ordered Mg0.5Cd0.5Se0.75Te0.25 [P3m1, No. 156], +3.6% equibiaxial strain in (0001) by r2SCAN => computed bandgap 1.53 eV
Sn4SiC3 [Pmm2, No. 25], at a pressure of 1.5 GPa by r2SCAN+rVV10 => computed bandgap 0.00 eV
Sr2SeSO2 [Cc, No. 9], +3% equibiaxial strain in (001) by PBEsol => computed bandgap 1.34 eV
Na6S5O [P3, No. 143], +1% uniaxial strain parallel to [1-100] by PBEsol => computed bandgap 0.88 eV